Computed values

## BaS4Sn3 (No. 146)
G₀W₀@r2SCAN (with r2SCAN's spin-orbit coupling added) results
theoretical lowest direct energy gap at the G0W0 level including spin–orbit interaction: 2.50 eV
theoretical difference between the direct and fundamental band gaps (G0W0+SOC): 0.15 eV

## MgAlSiP3 (C2221)
G₀W₀@r2SCAN results
theoretical lowest direct energy gap at the G0W0 level including spin–orbit interaction: 2.71 eV
theoretical difference between the direct and fundamental band gaps (G0W0+SOC): 0.27 eV

## GaSbTe4Zn4 (No. 160)
G₀W₀@r2SCAN (with r2SCAN's spin-orbit coupling added) results
theoretical lowest direct energy gap at the G0W0 level including spin–orbit interaction: 1.61 eV
theoretical difference between the direct and fundamental band gaps (G0W0+SOC): 0.00 eV

## ordered In2Te3.5Se1.5 (No. 10)
G₀W₀@r2SCAN (with r2SCAN's spin-orbit coupling added) results
theoretical lowest direct energy gap at the G0W0 level including spin–orbit interaction: 1.41 eV
theoretical difference between the direct and fundamental band gaps (G0W0+SOC): 0.21 eV